Calculated properties

According to B2GP-PLYP-D3(BJ)//ωB97X-D3(BJ), the gas-phase dissociative ionization e⁻ + RhMeCl2 → RhMeCl + Cl⁺ + 2 e⁻ (remark: not checked against measurements; a ground state's spin is unsure) has a reaction threshold energy from thermochemistry at 0 K of 15.75 eV.
According to B2GP-PLYP-D3(BJ)//ωB97X-D3(BJ), the gas-phase dissociative ionization e⁻ + BF(NH3) → BF + NH3⁺ + 2 e⁻ (remark: not checked against measurements) has a reaction threshold energy from thermochemistry at 0 K of 10.09 eV.
According to CCSD(T)//ωB97X-D3(BJ), the gas-phase dissociative ionization e⁻ + LaCl2(NMe2) → LaCl2⁺ + NMe2 + 2 e⁻ (remark: not checked against measurements) has a reaction threshold energy from thermochemistry at 0 K of 9.75 eV.
According to ωB97M-V//ωB97X-D3(BJ), the gas-phase dissociative electron attachment e⁻ + Ru(allyl)I → RuI + allyl⁻ (remark: not checked against measurements) has a reaction threshold energy from thermochemistry at 0 K of 2.45 eV.
According to PBE0-D3(BJ)//ωB97X-D3(BJ), the polar dissociation of an isolated ReBr5 molecule to ReBr4⁺ and Br⁻ by electron impact (remark: not checked against measurements) has a reaction threshold energy from thermochemistry at 0 K of 6.62 eV.
According to CCSD(T)//ωB97X-D3(BJ), the gas-phase DEA channel LaCl2(SH) + e⁻ → LaCl2⁻ + SH (remark: not checked against measurements) has a reaction threshold energy from thermochemistry at 0 K of 2.51 eV.
According to B2GP-PLYP-D3(BJ)//ωB97X-D3(BJ), the gas-phase dissociative electron attachment e⁻ + SnH2(NMe2) → SnH(NMe2)⁻ + H (remark: not checked against measurements) has a reaction threshold energy from thermochemistry at 0 K of 0.82 eV.
At the CCSD(T)//ωB97X-D3(BJ) level, the gas-phase dissociative electron attachment e⁻ + YCl2(SMe) → YCl2⁻ + SMe (remark: not checked against measurements) shows a reaction threshold energy from thermochemistry at 0 K of 2.13 eV.
According to PBE0-D3(BJ)//ωB97X-D3(BJ), electron-impact cracking of IF7 gas to IF6⁺ + F + 2e⁻ (remark: not checked against measurements) has a reaction threshold energy from thermochemistry at 0 K of 11.83 eV.
According to CCSD(T)//ωB97X-D3(BJ), the appearance of Cl⁺ from gaseous CoCl(CO)2 under electron impact (co-products: Co(CO)2 + 2 e⁻) (remark: not checked against measurements) has a reaction threshold energy from thermochemistry at 0 K of 16.57 eV.
According to PBE0-D3(BJ)//ωB97X-D3(BJ), the gas-phase dissociative ionization e⁻ + As(OMe)2 → As(OMe) + OCH3⁺ (rearranged) + 2 e⁻ (remark: not checked against measurements) has a reaction threshold energy from thermochemistry at 0 K of 10.24 eV.
According to r2SCAN-D4//ωB97X-D3(BJ), the gas-phase EI fragmentation SnCl3(OAc) + e⁻ → [OAc]⁺ (rearrangement ion) + SnCl3 + 2e⁻ (remark: not checked against measurements) has a reaction threshold energy from thermochemistry at 0 K of 11.26 eV.
According to r2SCAN-D4//ωB97X-D3(BJ), the gas-phase dissociative ionization e⁻ + B(vinyl)Cl2 → B(vinyl)Cl + Cl⁺ + 2 e⁻ (remark: not checked against measurements) has a reaction threshold energy from thermochemistry at 0 K of 18.11 eV.
At the PBE0-D3(BJ)//ωB97X-D3(BJ) level, the gas-phase dissociative electron attachment e⁻ + Mo(acac) → Mo⁻ + acac (acac: acetylacetonato) (remark: not checked against measurements; a ground state's spin is unsure) shows a reaction threshold energy from thermochemistry at 0 K of 2.67 eV.
At the B2GP-PLYP-D3(BJ)//ωB97X-D3(BJ) level, the gas-phase ion-pair formation e⁻ + RuCp(dmpd) → Ru(dmpd)⁺ + Cp⁻ + e⁻ (dmpd: 2,4-dimethylpentadienyl) (remark: not checked against measurements) shows a reaction threshold energy from thermochemistry at 0 K of 9.35 eV.
At the ωB97M-V//ωB97X-D3(BJ) level, the gas-phase ion-pair formation e⁻ + SeO2 → SeO⁺ + O⁻ + e⁻ (remark: not checked against measurements) shows a reaction threshold energy from thermochemistry at 0 K of 12.49 eV.